- C12H8N2O4Pd (P2_1/c): r2SCAN+rVV10 formation energy -0.28 eV per atom
- RuPt (R-3m): DFT (r2SCAN) formation energy -0.01 eV per atom
- Ca2Cu6Ge5 (I4/mmm): DFT (r2SCAN) formation energy -0.29 eV per atom
- K3Fe2H9 (P6_3/mmc): DFT (r2SCAN) formation energy -0.14 eV per atom
- ScMn2B6 (Immm): DFT (r2SCAN) formation energy -0.52 eV per atom
- RuIn2 (P4/mmm): DFT (r2SCAN) formation energy -0.17 eV per atom
- CsTl2NbBr8 (P2/m): r2SCAN+rVV10 formation energy -1.13 eV per atom
- La11Pd4Ag9 (Cmmm): DFT (r2SCAN) formation energy -0.45 eV per atom
- C30H28Cl2N4O2Pt (P-1): r2SCAN+rVV10 formation energy -0.06 eV per atom
- CaCrNpO6 (C2/c): DFT (r2SCAN) formation energy -2.83 eV per atom
- SrIrPdIn2 (P4/nmm): DFT (r2SCAN) formation energy -0.53 eV per atom
- Ag2MgSbSe4 (I-4): r2SCAN+rVV10 formation energy -0.39 eV per atom
- SiH2Br6 (C2/c): r2SCAN+rVV10 formation energy -0.60 eV per atom
- Sc4Rh7Si6 (Im-3m): DFT (r2SCAN) formation energy -1.11 eV per atom
- C13H15NO4 (P-1): r2SCAN+rVV10 formation energy -0.23 eV per atom
- Ca2CeCl8 (C2/m): r2SCAN+rVV10 formation energy -2.51 eV per atom
- LaHfSn (P4/nmm): DFT (r2SCAN) formation energy -0.58 eV per atom
- YMgAu4Zn2 (R-3m): DFT (r2SCAN) formation energy -0.55 eV per atom
- HfZr3Si2 (Fmm2): DFT (r2SCAN) formation energy -0.81 eV per atom
- Na5AgS3 (C2/c): DFT (r2SCAN) formation energy -1.07 eV per atom
- TlMnCrO6 (C2): r2SCAN+U formation energy -1.50 eV per atom
- CsKB8O12F2 (P321): DFT (r2SCAN) formation energy -2.68 eV per atom
- ZrCu8In3 (R3m): DFT (r2SCAN) formation energy -0.12 eV per atom
- Ni4Rh2Pt3 (C2/m): DFT (r2SCAN) formation energy -0.06 eV per atom
- C8H20N2O2Sn (Aea2): r2SCAN+rVV10 formation energy -0.25 eV per atom
- Lu2O2Se (P63/mmc): DFT (r2SCAN) formation energy -3.35 eV per atom
- Na3Y3PaSe8 (R-3m): r2SCAN+rVV10 formation energy -1.90 eV per atom
- CuMnSe2 (P1): DFT (r2SCAN) formation energy -0.52 eV per atom
- CrPt5P (P4/mmm): DFT (r2SCAN) formation energy -0.42 eV per atom
- C15H10N2S (P-1): r2SCAN+rVV10 formation energy 0.06 eV per atom
- Ti6MnCu (I4/mmm): DFT (r2SCAN) formation energy -0.01 eV per atom
- TbOsGa3 (Pm-3m): DFT (r2SCAN) formation energy -0.55 eV per atom